First-principles data

[HSE06] Ba3Ca3SSe5 in No. 8: volume per atom = 30.5 A^3/atom
[PET-OMAD-S+D3(BJ) (machine-learned potential)] KLiSe4TaTl in No. 23: GH = 11.14 GPa, polycrystalline Young's modulus (Hill) = 29.29 GPa, Voigt-Reuss-Hill Poisson ratio ν_VRH = 0.315, vL (polycrystal) = 2.563 km/s, transverse acoustic velocity vT in polycrystalline form = 1.333 km/s, Debye temperature from elastic constants = 152.4 K
[MACE-MPA-0+D3(BJ) (machine-learned potential)] BaLa2O6Ti in No. 146: lowest ω_opt(Γ) (< 0 if imaginary) = 82.91 cm-1
[r2SCAN+SOC] Lu3N2 in P-3m1: density of electronic states g(E) within roughly 0.2 eV on either side of the Fermi level = 0.291 states/eV per atom
[HSE06] CdH6IrLi in No. 216 (remark: without LO-TO splitting): maximum zone-center phonon frequency (no LO-TO splitting) = 2178 cm-1
[MS-PBEl] As3Ga3NSb in No. 25, cell parameters taken from Ga3AlNAs3: calculated bandgap energy = 0.00 eV
[r2SCAN] AuBr2K in No. 194 (remark: doubtful): orientationally averaged effective hole mass (harmonic average) = 1.807 m₀
[r2SCAN] Ir3Mg in No. 44, -2.25% equibiaxial strain in (001) (remark: without LO-TO splitting): maximum zone-center phonon frequency (no LO-TO splitting) = 371 cm-1
[HSE06] ordered BaTe0.75Se0.25 in No. 221, cell parameters taken from Ba4PoTe3: calculated direct gap Eg,dir = 2.512 eV
[PET-OMAD-S (machine-learned potential)] IrMo4Nb2Pt in No. 6: GH = 90.54 GPa, polycrystalline Young's modulus (Hill) = 242.2 GPa, Voigt-Reuss-Hill Poisson ratio ν_VRH = 0.338, vL (polycrystal) = 5.402 km/s, transverse acoustic velocity vT in polycrystalline form = 2.674 km/s, Debye temperature from elastic constants = 357.0 K
[MS-B86bl] AgScZn2 in No. 216: volume per atom = 16.8 A^3/atom
[SevenNet-l3i5 (machine-learned potential)] CaMgIn2 in Fm-3m: GH = 6.56 GPa, polycrystalline Young's modulus (Hill) = 18.61 GPa, elastic stiffness coefficient c11 = 40.88 GPa, elastic stiffness coefficient c12 = 36.18 GPa, elastic stiffness coefficient c44 = 12.65 GPa, Voigt-Reuss-Hill Poisson ratio ν_VRH = 0.418
[SevenNet-l3i5 (machine-learned potential)] AlF6NaRb2 in No. 164: elastic stiffness coefficient c44 = 3.24 GPa, Voigt-Reuss-Hill Poisson ratio ν_VRH = 0.264, vL (polycrystal) = 2.951 km/s, transverse acoustic velocity vT in polycrystalline form = 1.672 km/s, Debye temperature from elastic constants = 210.2 K
[r2SCAN] Ag3GaLa in No. 107: volume per atom = 21.7 A^3/atom
[MACE-MPA-0 (machine-learned potential)] ordered Cd0.5Zn0.5S0.75Te0.25 in No. 156: volume per atom = 25.3 A^3/atom
[r2SCAN+D3(BJ)] MgNbVO2F8 in Cm: highest Γ-point phonon frequency of the simulation cell = 1123 cm-1, formation energy referenced to the C2/m phases of MgV2O2F8 and MgNb2O2F8 = 2.683 meV per atom
[PBEsol] ScInAl2N4 in P-4m2, +0.8% biaxial strain in the (001) plane: strain energy = 0.854 meV per atom, mean in-plane normal stress in the tension-positive convention = 1.376 GPa
[PBEsol+DMFT] Mn3Nb2Ti in No. 123, under uniaxial strain of -1% in the [100] direction: largest paramagnetic-state d-shell local moment at long times = 0.254 Bohr magnetons, largest equal-time local magnetic moment of any d shell = 1.879 Bohr magnetons, QP mass enhancement = 1.349
[HSE06] MgPbSn2Te4 in P2/m, +4.5% biaxial strain in the (001) plane, other dimensions held: calculated direct gap Eg,dir = 0.868 eV, strain energy = 36.12 meV per atom, mean in-plane normal stress in the tension-positive convention = 3.736 GPa
[HSE06] Au3V in No. 123 (remark: not the ground state; doubtful): E_form = 0.05 eV/atom
[PBEsol] Pt2ScZn3 in No. 191, +1% equibiaxial strain in (0001): density of electronic states g(E) within roughly 0.2 eV on either side of the Fermi level = 0.554 states/eV per atom, strain energy = 2.445 meV per atom, mean in-plane normal stress in the tension-positive convention = 2.332 GPa
[r2SCAN] BNbW in No. 63 (remark: doubtful): Drude ħω_p (rms average over x, y and z) = 4.450 eV
[PBEsol+SOC] TiVSn2O8 in Immm: magnetic moment = 0.08 μ_B/atom
[PBEsol+SOC] GdO4Sb in No. 13: largest local spin magnetic moment μ_spin = 6.739 Bohr magnetons, maximum absolute site-resolved orbital moment m_orb = 0.017 Bohr magnetons
[RPA@r2SCAN] NaAgCdSiO4 in I-4: E_form = -1.85 eV/atom
[PBEsol] GaAl3N4 in P-43m, +0.75% biaxial strain in the (111) plane: volume per atom = 10.8 A^3/atom
[PBEsol] Al3Pd2Y in No. 191, cell parameters taken from YCu2Al3: intrinsic resistivity at 300 K = 15.0 μΩ cm
[r2SCAN] Sr2SiO4 in I4/mmm (remark: without LO-TO splitting): maximum zone-center phonon frequency (no LO-TO splitting) = 622 cm-1
[r2SCAN] CMn4P in No. 97, cell parameters taken from Mn4BC: density of electronic states g(E) within roughly 0.2 eV on either side of the Fermi level = 0.795 states/eV per atom, near-EF spin polarization = 12.82 %, largest local spin magnetic moment μ_spin = 0.980 Bohr magnetons
[PBEsol] ordered Ga0.5Al0.5As in No. 25: lowest ω_opt(Γ) (< 0 if imaginary) = 58.81 cm-1, κl,avg (300 K) = 28.57 W/m·K, Tr(κL)/3 at 300 K with zero isotopic mass variance = 28.84 W/m·K [observed: Ga0.5Al0.5As (alloy, F-43m): thermal conductivity 11 W/(m K) (alloy)]
[PET-OMAD-S (machine-learned potential)] ordered In0.6Ga0.2Al0.2Sb in No. 44: E_form = -0.08 eV/atom
[r2SCAN+rVV10] Pt2S2Te4Zr in No. 156, under 0.5 GPa pressure (remark: without LO-TO splitting): maximum zone-center phonon frequency (no LO-TO splitting) = 300 cm-1